DFT results

At the optB88-vdW level, tetragonal intermetallic FeIr2Zn (space group P4/mmm) (ε_biax = +3% in the (001) plane, all other strains zero) shows an electronic DOS in a window of about ±0.4 eV centered on the Fermi energy of 0.854 states/eV per atom and a largest atomic spin magnetic moment of 2.604 μ_B. At the MS1 level, hexagonal PdCN2 (space group P63/mmc) (remark: doubtful: a missing or small moment may come from starting with too little spin, or none) shows an electronic DOS in a window of about ±0.4 eV centered on the Fermi energy of 0.313 states/eV per atom. According to DFT-LDA, In4NP2Sb (space group P3m1) (P3m1 order with 40% unlike pairs) has an electronic DOS in a window of about ±0.4 eV centered on the Fermi energy of 0.124 states/eV per atom. At the vdW-DF2 level, orthorhombic intermetallic Fe5PdNi6 (space group Cmmm) (uniaxially strained by -4.5% along [100]) shows an electronic DOS in a window of about ±0.4 eV centered on the Fermi energy of 0.983 states/eV per atom, a spin polarization near the Fermi level of -30.22 % and a largest atomic spin magnetic moment of 2.558 μ_B. At the r2SCAN meta-GGA level, tetragonal intermetallic LiTiPtGa (space group P42/mmc) shows an electronic DOS in a window of about ±0.4 eV centered on the Fermi energy of 0.458 states/eV per atom and an energy relative to the F-43m ordering of 206.4 meV/atom. At the revTPSS level, tetragonal intermetallic Mo4Ru2NiAl9 (space group P4mm) (fixed Ti4Ru2NiAl9 cell) shows an electronic DOS in a window of about ±0.4 eV centered on the Fermi energy of 0.879 states/eV per atom. At the vdW-DF3-opt1 level, orthorhombic titanium rhodium tin germanide (Ti3Rh6SnGe2) (space group Immm) shows an electronic DOS in a window of about ±0.4 eV centered on the Fermi energy of 0.555 states/eV per atom. According to r²SCAN+D3(BJ), trigonal WHfS2Te2 (space group P-3m1) (fixed WMoS2Te2 cell) has an electronic DOS in a window of about ±0.4 eV centered on the Fermi energy of 0.481 states/eV per atom.